First-principles data

| Formula | Symmetry | Theory | Reflectance (λ = 450 nm) [%] | Reflectance (λ = 550 nm) [%] | Reflectance (λ = 633 nm) [%] | Reflectance (λ = 650 nm) [%] |
|---|---|---|---|---|---|---|
| NbCuP₂ | Pnma | r²SCAN | 49 | 50 | 51 | 51 |